Computed values

Calculations on Ni at the Hf position (NiHf) in hafnon (hafnium silicate) (charge -2, spin 1, about C2v symmetry, nucleus: Ni with 6 O at 2.07 to 2.20 Å, part of the defect and with the most spin) with PBEsol on HSE06 geometries (remark: transition-metal guests' couplings missed their lab check; the orbital term is left out, and may be large) yield a ⁶¹Ni anisotropic hyperfine interaction constant b (A_∥ = a + 2b) of 5.21 MHz.
Calculations on Ni at the Mg position (NiMg) in B1 magnesium oxide (charge +1, spin 1/2, about D4h symmetry, nucleus: Ni with 6 O at 1.94 to 2.13 Å, part of the defect and with the most spin) with DD-PBE0 on HSE06 geometries (remark: transition-metal guests' couplings missed their lab check; the orbital term is left out, and may be large) yield a ⁶¹Ni anisotropic hyperfine interaction constant b (A_∥ = a + 2b) of -68.7 MHz.